Computed values

LDA (VWN) predicts that Sr$_{2}$PtP (Amm2, #38) has a N(E) within ~0.2 eV of E$_{F}$ of 0.623 states/eV per atom and an average v$_{F}$ of 2.917 10⁵ m/s.
r²SCAN gives Ca$_{2}$AuP (Fm-3m, #225) a bulk modulus B$_{0}$ of 59 GPa.